According to r2SCAN, Sc4Co7Si6 in Im-3m has a shortest Co–Si distance of 2.34 Å and a shortest Sc–Co distance of 2.71 Å.
According to r2SCAN+rVV10, Li3AmBr6 in C2, No. 5 has a shortest Li–Br distance of 2.70 Å and a shortest Am–Br distance of 2.86 Å.
According to r2SCAN, CaAu3Si2 in C2/m, No. 12 has a minimum Si–Si interatomic distance of 2.32 Å, a shortest Au–Si distance of 2.40 Å and a shortest Ca–Au distance of 3.08 Å.
At the r2SCAN level, LaIr2Al3 in C2/m shows a shortest Ir–Al distance of 2.42 Å and a shortest La–Ir distance of 3.05 Å.
According to r2SCAN, BiTeO4F in C2/m, No. 12 has a shortest Te–O distance of 1.80 Å and a shortest Bi–F distance of 2.22 Å.
At the r2SCAN level, BaMg2H6 in P4/mmm, No. 123 shows a shortest Mg–H distance of 1.80 Å and a shortest Ba–H distance of 2.69 Å.
According to r2SCAN, SrFeGe in P4/nmm, No. 129 has a shortest Fe–Ge distance of 2.56 Å and a shortest Sr–Fe distance of 3.20 Å.
According to r2SCAN, K2BiIO6 in Fm-3m, No. 225 has a shortest I–O distance of 1.89 Å, a shortest Bi–O distance of 2.30 Å and a shortest K–O distance of 2.97 Å.
According to r2SCAN, Ca2Pd4AlSi3 in P-4m2 has a shortest Pd–Si distance of 2.42 Å, a shortest Pd–Al distance of 2.50 Å and a shortest Ca–Pd distance of 3.17 Å.
According to r2SCAN+rVV10, MoRe2Te4 in P1, No. 1 has a minimum Mo–Mo interatomic distance of 2.64 Å, a minimum Re–Re interatomic distance of 2.65 Å and a shortest Re–Te distance of 2.69 Å.
According to r2SCAN, RhPt3Sb4 in P2/m, No. 10 has a shortest Rh–Sb distance of 2.72 Å, a shortest Pt–Sb distance of 2.74 Å and a minimum Pt–Pt interatomic distance of 2.77 Å.
At the r2SCAN+U level, V4O5F7 in P1 shows a shortest V–O distance of 1.61 Å and a shortest V–F distance of 1.88 Å.
According to r2SCAN+U, BaLaCoNbO6 in P1, No. 1 has a shortest Nb–O distance of 1.96 Å, a shortest Co–O distance of 2.10 Å, a shortest La–O distance of 2.44 Å and a shortest Ba–O distance of 2.63 Å.
According to r2SCAN, Co2Ni5Pt2 in C2/m, No. 12 has a shortest Co–Ni distance of 2.43 Å, a minimum Ni–Ni interatomic distance of 2.50 Å and a shortest Ni–Pt distance of 2.52 Å.
According to r2SCAN, ordered Ba0.5Ca0.5Ga2 in Imm2, No. 44 has a minimum Ga–Ga interatomic distance of 2.67 Å, a shortest Ca–Ga distance of 3.08 Å and a shortest Ba–Ga distance of 3.24 Å.
According to r2SCAN, CaPtAuIn2 in P4/nmm, No. 129 has a shortest Pt–In distance of 2.61 Å, a shortest Au–In distance of 2.75 Å and a shortest Ca–Pt distance of 3.37 Å.